Formula, System, Functional, Remark, "E_seg,min (from a bulk Rh substitutional site, negative if bound) [eV]"
Co in the Σ5 (001) twist grain boundary of FCC Rh, one solute atom per 0.72 nm², PBEsol, the same calculation in r2SCAN missed its lab check, -0.14